Computed values

formula  case  method  remark  result
transition state of the gas-phase ligand exchange Nb((CH3)3CN)(N(CH3)2)3 + BH3 → NbH((CH3)3CN)(N(CH3)2)2 + BH2N(CH3)2  elementary reaction 2 of 2 in the spin-singlet route  ωB97X-D3(BJ)  -  imaginary frequency ν‡ (absolute value) 112 cm⁻¹; Nb–B distance for the extra bond between the two reactants 3.05 Å; Nb-B Mayer bond order (extra bond between the reactants) 0.16; overall charge on the first reactant's atoms by Hirshfeld (stockholder) partitioning 0.24 e
reaction TiH₂F₂(g) + e⁻ → TiH₂F⁺(g, rearranged) + F⁻(g) + e⁻  -  r2SCAN-D4//ωB97X-D3(BJ)  not checked against measurements  0 K thermochemical limit for the reaction 10.67 eV
a Si dangling bond (backed by two Si and one O) near the interface of HfO2 on Si(001)  0.4 Å into the Si from interface 1, the upper (001) face of Si against HfO2, total charge 0, reaction: Si• + H2 → Si-H + H  HISS  one path at one site in one model; the released atom ends up bonded, not free; an end point may not be fully relaxed; more than one step, with one saddle converged; the same calculation in HSE06 missed its lab check  forward energy barrier 0.75 eV
argutite (germanium oxide)  zinc dopant on a germanium site, Δμi = 0 for all elements, relative to the elemental phases  rev-vdW-DF2 with HSE06 band edges  not checked against measurements  formation energy for EF in the middle of the band gap 3.75 eV; thermodynamically stable charge state at EF = E_VBM + Eg/2 -2 e
on Mo(110), the step SiH₃OC(CH₃)(CHC(CH₃)(O))(a) → acac(a) + SiH₃(a)  acac: acetylacetonate  harmonic transition-state theory on optB88-vdW//rev-vdW-DF2  the same calculation in rev-vdW-DF2 missed its lab check on barriers; a lower, chelated state may have been missed; it probably has a faster way to split  log10 of the forward rate coefficient in s⁻¹ at 200 °C 10.4; log10 of the forward rate coefficient in s⁻¹ at 300 °C 10.8; log10 of the forward rate coefficient in s⁻¹ at 400 °C 11.1
P_Se in free-standing monolayer GaSe  -  HSE06  such sites, shapes and spins missed their lab check  total spin magnetization for charge state +1 0.0 Bohr magnetons; nearest-neighbour P–Ga distance in charge state +1 2.25 Å; Bader charge of the P atom in charge state +1 -0.95 e; total spin magnetization for charge state 0 1 Bohr magnetons; nearest-neighbour P–Ga distance in charge state 0 2.33 Å; Bader charge of the P atom in charge state 0 -0.73 e
amorphous Al2O3 on amorphous InGaZn4O7  Al atom (bonded to 4 O at 1.73 to 1.81 Å; 3.1 Å from the defect's centre; 0.9 Å into the amorphous InGaZn4O7 from the interface) at an O vacancy with added 2 H (charge +4; 1.6 Å into the amorphous Al2O3 from the interface) in a stack  HSE06 ΔSCF  atoms' shifts narrowly missed their lab check; one small model of the interface; includes a wider rearrangement of the stack; atoms move off their sites; the passivant doesn't stay bonded at the defect; the frozen core made Al's shifts 12% off in test molecules  change in the same atom's Al 2p binding energy on introducing the defect 1.04 eV
amorphous InGaZnO₄ quenched at 270 K/ps  O atom (bonded to 1 In, 1 Ga and 1 Zn; 3.59 Å from the defect) at interstitial H (charge +1; as a hydroxyl; nearest metals Ga at 2.3 Å, Zn at 2.5 Å, Zn at 2.6 Å, Ga at 2.6 Å and Zn at 2.8 Å)  LAK on r2SCAN geometries  such values missed their lab check; a learned potential made the glass; includes a lasting rearrangement of the glass  ¹⁷O quadrupolar coupling constant C_Q 4.63 MHz